crystal & space group & functional & HSE06 refractive index & birefringence at the HSE06 level \\
\hline
trigonal rubidium hexafluorohafnate(IV) & P-3m1 & HSE06, on the structure from r2SCAN, of the electrons alone, at long wavelengths & 1.442 & 0.016 \\